Simulation summary

Calculations on a Si atom (in Cl3Si; bonded to 3 Cl, and to Hf of the surface) of the adsorbed product of the step SiCl3* → SiCl2* + Cl* (earlier: Si2Cl6 dissociates at its bond to SiCl3; SiCl3 = trichlorosilyl) on bare monoclinic HfO2(-111) (coverage 0.76 per nm²) with HSE06 ΔSCF on r2SCAN+rVV10 geometries (remark: not checked against measurements; the product may have lower forms) yield a Si 2p3/2 BE shift (reference: Si attached to Si and 3 Cl in Si₂Cl₆ vapor) of -2.33 eV.
Calculations on W diffusion along the Σ17 (530)[001] symmetric tilt grain boundary in bcc Mo with PBEsol (remark: the same calculation in r2SCAN missed its lab check) yield an Ea along [001], with any defect formation energy included of 2.68 eV and an Ea along [35̄0], with any defect formation energy included of 3.08 eV.
Calculations on the gas-phase dissociative ionization e⁻ + SnCl2(NMe2) → SnCl2 + NMe2⁺ (rearranged) + 2 e⁻ with ωB97M-V//ωB97X-D3(BJ) (remark: not checked against measurements) yield a 0 K thermochemical limit for the reaction of 6.79 eV.
Calculations on a short-circuited RuAl(110)/Hf₀.₅Zr₀.₅O₂(001)/RuAl(110) capacitor with a ferroelectric Pca2_1 film (8 cation planes thick, ordered alloy, CsCl-type RuAl strained to fit the film, abrupt single-domain model, polarization counted from cubic fluorite, with 1 O added for each outermost cation at its top interface, polarized toward the top interface) with PBEsol with a finer k-mesh on r2SCAN+rVV10 geometries (remark: the same calculation in HSE06 missed its lab check) yield an electron Schottky barrier height with polarization pointing away from the interface of 1.38 eV, an n-type Schottky barrier with polarisation pointing towards the interface of 1.32 eV, a p-type Schottky barrier with polarisation pointing away from the interface of 2.66 eV and a p-type Schottky barrier with polarisation pointing towards the interface of 2.72 eV.
With optB86b-vdW on r2SCAN geometries, we obtain for Cd migration by the interstitial mechanism in TaN in P-62m (remark: not checked against measurements) an Em along [001] of 2.61 eV, an activation energy for migration in three dimensions of 2.90 eV, a ΔE (true interstitial − most stable form, on a host atom's site) of 0.09 eV and an Em for the direct interstitial mechanism, solute never residing on a host site of 2.52 eV.
With ωB97M-V/SMD//B3LYP-D4, we obtain for the aqueous cleavage of the Si-N bond of Si(NHSiH3)2(NH2)-NHSiH3 (a cluster model of silicon nitride) by HF (3 further explicit waters, etchant at 1 mol/L, associative path) (remark: this method missed its lab check; probably overstates the barrier, as another protonated group would leave first; ωB97M-V's Si-N barriers are far below those from measured etch rates) a gas-phase electronic contribution to the activation free energy at 25 °C of 75.2 kJ mol⁻¹, a continuum solvation contribution to the Gibbs energy of activation at 25 °C of 5.2 kJ mol⁻¹, a zero-point component ΔE_ZPE of the Gibbs activation energy at 25 °C of -8.9 kJ mol⁻¹, a thermal enthalpy contribution to the Gibbs free energy of activation at 25 °C of -4.6 kJ mol⁻¹ and an entropic contribution (−TΔS‡) to the Gibbs free energy of activation at 25 °C of 9.2 kJ mol⁻¹.
With HSE06 ΔSCF on r2SCAN+rVV10 geometries, we obtain for a C atom (in C10H15Sr; bonded to 3 C and Sr; one of 5 alike) of reacted Sr(C5Me5)2 (split into C10H15Sr (on O) and C10H16 (with H from the slab, with no bond to the surface)) on α-cristobalite SiO2(101) with 4.9 single silanols per nm² (coverage 0.61 per nm²) (remark: not checked against measurements; other products may be lower) a core-level C 1s binding-energy shift (relative to C bonded to 3 C and Sr in gaseous Sr(C5Me5)2) of -0.26 eV.
Calculations on a chlorine interstitial in cubic RuTi in Pm3̄m, No. 221 (energetically preferred site, Cl with 2 Ru and 4 Ti neighbors) with r²SCAN yield an energy quantum of the softest of the three localised chlorine vibrations with the host held fixed of 39 meV, a Cl LVM energy (middle of 3 modes, fixed host) of 39 meV and a highest Cl vibrational frequency ħω in the rigid-lattice approximation of 70 meV.
Calculations on Al(C₂H₅)₃* on Al/Sc-terminated Al₃Sc(111) precovered with 6.9 Br*/nm² (1.16 nm² surface supercell) with RPBE//rev-vdW-DF2 (remark: the same calculation in rev-vdW-DF2 missed its lab check on clean surfaces; it binds differently on the clean surface) yield a ΔE_ads relative to the clean surface (positive = weaker adsorption) of 0.41 eV.
Calculations on an ordered monolayer of the phosphonic acid C11H25O4P (R-PO(OH)2 → RPO3H* + ½ H2, R = 11-hydroxyundecyl) on bare Rh(111) surface (3.22 molecules/nm², 1 per cell) with optB88-vdW on rev-vdW-DF2 geometries (remark: not checked against measurements) yield a ΔE_rxn per molecule (vs uncoated surface + gas, negative if favourable) of -2.87 eV.
Calculations on the O atom (of those within 4 Å) whose 1s level changes most at an O vacancy (charge 0) in amorphous mixed oxide of indium, gallium and zinc in the atomic proportions 1:3:6 with r2SCAN with a full core hole (remark: such values missed their lab check; a learned potential made the glass; some sites may ionize in a larger cell; some sites include a lasting rearrangement of the glass) yield a site-to-site scatter of the normalized first moment of the O K-edge absorption spectrum (1σ, 33 sites) of 0.22 eV, a centre of gravity of the oxygen K-edge absorption spectrum in the range 528–548 eV (broadened by 1 eV, calibrated to the experimental ZnO peak), mean for the 3 sites with 1 Ga and 2 Zn nearest neighbours of 538.62 eV, a centre of gravity of the oxygen K-edge absorption spectrum in the range 528–548 eV (broadened by 1 eV, calibrated to the experimental ZnO peak), mean for the 9 sites with 1 Ga and 3 Zn nearest neighbours of 538.75 eV, a normalized first moment of the O K-edge absorption spectrum over 528–548 eV (1 eV broadening, calibrated to the measured ZnO peak, 5-site average for O bound to 1 In, 1 Ga and 2 Zn) of 538.61 eV and a centre of gravity of the oxygen K-edge absorption spectrum in the range 528–548 eV (broadened by 1 eV, calibrated to the experimental ZnO peak), mean for the 3 sites with 1 In and 3 Zn nearest neighbours of 538.47 eV.
Calculations on the vapor-phase conversion of Rh(CH₂CHCH₂)₃ and Zn(C₂H₅)₂ into Rh(CH₂CHCH₂)₂(C₂H₅) and Zn(CH₂CHCH₂)(C₂H₅) by exchange of ligands with PW6B95-D3(BJ)//ωB97X-D3(BJ) (remark: not checked against measurements) yield a ΔH of reaction at 298 K of 52.7 kJ mol⁻¹.
With rev-vdW-DF2//r2SCAN+rVV10, we obtain for the reaction O-SnMe3* + H2O → O-SnMe2(OH)* + CH4 (co-reactant's ligand exchange; following O-H* + SnMe4 → O-SnMe3* + CH4; the grafted Sn is bonded to one O of the surface) on hydroxylated wurtzite ZnO(0001) with 5.6×10¹⁴ cm⁻² bridging OH groups (surface cell area 1.08 nm²) (remark: r2SCAN+rVV10 missed its lab check on barriers; a higher saddle may lie on the way; the barrier may be largely the molecule's release from another site; the polar slab has an unscreened field; the saddle covers only a later part of the step) an Ea (relative to the adsorbed state) of 1.26 eV and a transition-state energy relative to the separated reactants of 0.06 eV.
Calculations on oxygen-site fluorine neighboring hafnium-site scandium in HZO (HfZrO₄) in Pc, No. 7 (polar orthorhombic phase, Hf and Zr in alternate (001) planes, charge +1, spin 1/2, on the O site with 2 Hf and 1 Zr at a mean 2.11 Å, about C1 symmetry, nucleus: Zr with 7 O at 2.09 to 2.24 Å, 2.16 Å from the atom with the most spin) with PBEsol on HSE06 geometries (remark: a lower, rearranged state exists; the isotropic part is numerically unsure by about 3 MHz; the isotropic part lacks core polarization) yield a ⁹¹Zr isotropic hyperfine coupling constant of 8.24 MHz.
With LAK with a full core hole on r2SCAN geometries, we obtain for an O atom (neighbours Zn at 1.89 Å (which has 3 O), Zn at 1.95 Å (4 O), Zn at 1.97 Å (5 O), In at 2.14 Å (5 O); 2.17 Å from the defect) at an O vacancy (charge 0; the missing O was bonded to 1 In and 3 Zn; nearest metals In at 1.7 Å, Zn at 1.8 Å, Zn at 2.1 Å, Zn at 2.5 Å and In at 3.3 Å) in In-Zn-O in the amorphous phase (In:Zn at. ratio 1:3) (1 eV smearing, energy calibration from the experimental ZnO peak position) (remark: such values missed their lab check; a learned potential made the glass; it may ionize in a larger cell) an oxygen K-edge XAS onset (0.25 Mb cross-section threshold) of 531.65 eV, a center of gravity of the O K-edge absorption from 528 to 548 eV of 539.03 eV, a position of the 1st of 3 absorption peaks at the O K edge of 535.3 eV, an E_peak (O K-edge XAS, 2nd of 3 peaks) of 537.0 eV and an energy position of peak 3 of 3 in the O K-edge absorption spectrum of 542.7 eV.
With r2SCAN on r2SCAN+rVV10 geometries, we obtain for a C atom (bonded to H, 2 C and Mg; C-C 1.37 to 1.45 Å, C-Mg 2.52 Å; one of 2 alike) of intact adsorbed MgCp2 on clean Ge(100)-p(2×2) with buckled dimers (adsorption density 0.78 nm⁻²) (remark: partly dissociated, with a bond stretched by over 18%) a C Bader charge (ground state) of -0.16 e.
Calculations on Hf(NH3)Cp2Cl2 adsorbed on Hf/N-terminated HfN(100) with rev-vdW-DF2 (remark: this method missed its lab check; some starts fell apart, so it may be short-lived) yield a formation energy relative to Hf(s), CH₄(g), HCl(g), NH₃(g) and H₂(g) of 4.86 eV.
With r2SCAN ΔSCF on HSE06 geometries, we obtain for a Ga atom (bonded to 4 O at 1.92 to 2.09 Å and 1 Zn at 2.56 Å; 1.6 Å from the defect's centre; 5.4 Å into the amorphous InGa3Zn2O8 from the interface) at an O vacancy (charge 0; 6.5 Å into the amorphous InGa3Zn2O8 from the interface) in a stack of a-Al₂O₃ on a-InGa₃Zn₂O₈ (remark: atoms' shifts narrowly missed their lab check; one small model of the interface) a Ga 2p chemical shift from the average binding energy in the bulk-like region of the amorphous InGa₃Zn₂O₈ in the absence of the defect of -0.63 eV.
Calculations on a polar Pca2_1 ZrO₂(111) slab between the (0001) faces of two ruthenium electrodes shorted together (6 cation planes thick, hcp Ru strained to fit the film, abrupt single-domain model, polarization counted from cubic fluorite, with 1 O added for each outermost cation at its top interface) with TASK on r2SCAN+rVV10 geometries (remark: not checked against measurements) yield a ΔΦBn (mean of top and bottom interfaces, up minus down polarization) of -0.34 eV.
Calculations on H adsorbed at the Ni termination of δ-Ni₂Si(100) (b < a < c axis convention) in the presence of 5.7 pre-adsorbed I per nm² (1.05 nm² surface supercell) with rev-vdW-DF2 (remark: this method missed its lab check on clean surfaces) yield an E_form (ref. H₂(g)) of -0.26 eV and a ΔE_ads relative to the clean surface (positive = weaker adsorption) of 0.01 eV.
Calculations on monoclinic P21/c Hf₀.₇₅Zr₀.₂₅O₂ doped with 3.12% Ge on the cation sites (unstressed, disorder represented by a single Hf₂₃Zr₈GeO₆₄ quasirandom cell) with r2SCAN+rVV10 (remark: not checked against measurements) yield an E − E_Pca2_1 of -39.1 meV per formula unit.
Calculations on SiH₂(GeH₃)-H + H₂O₂ + F⁻ in water, oxidation at the Si-H bond (cluster model of SiGe) (multi-step oxidation pathway, 3 extra explicit waters, 1 mol L⁻¹ pre-associated etchant) with PBE0-D3(BJ)/SMD//B3LYP-D4 (remark: this method missed its lab check) yield a Gibbs free energy of the reactant complex relative to the separated reactants at 25 °C of 24.1 kJ mol⁻¹, a free energy of TS1 with respect to the isolated reactants at 25 °C (Si–O formation with 2 H transfers) of 72.3 kJ mol⁻¹, a Gibbs free energy of the intermediate (adduct) relative to the separated reactants at 25 °C of 68.4 kJ mol⁻¹, a G_rel of TS2 (H–O formation + Si–H scission + O–O scission + H transfer, 25 °C, zero at isolated reactants) of 110.5 kJ mol⁻¹ and a G(product complex) − G(separated reactants) at 25 °C of -393.0 kJ mol⁻¹.
With r2SCAN+rVV10, we obtain for the reaction Ga-O + HF → Ga-F + H-O of one molecule with one Ga-O bond in vitreous Ga₂O₃ (before exposure to the molecule, at one Ga–O bond (1.84 Å) selected for a low-lying transition state, attacked Ga with 4 O neighbours, leaving O with 3 Ga neighbours at 94° and 118° to the bond) (remark: a learned potential made the glass) a Bader effective charge of the Ga being attacked of 1.92 e and a Bader charge q(O) of the leaving atom of -1.25 e.
Calculations on the reaction of Si(OH)F₂-OH with HF and H₃PO₄ in water that cleaves its Si-O bond (extra explicit H2O: 3, etchant: 1 mol/L, preassociated, mechanism: associative) with ωB97M-V/SMD//B3LYP-D4 (remark: this method missed its lab check; a structure keeps a stray imaginary mode) yield a relative Gibbs energy of TS3 (Si-O scission, 25 °C, separated reactants = 0) of 22.5 kJ mol⁻¹.